Calculated properties

single Ru adatom on the Ta(110) surface alloy with 25 at.% Pd in the outermost layer by r2SCAN+rVV10 (remark: the added element's arrangement is assumed) => closest Ta separation at the energetically most favourable adsorption site 2.41 Å, Δz from the clean surface's topmost atom, at the most stable binding site 1.69 Å, net Bader charge at the lowest-energy adsorption site -0.88 e, adatom local spin magnetic moment, magnitude, by Hirshfeld analysis at the energetically most favorable site 0.00 μ_B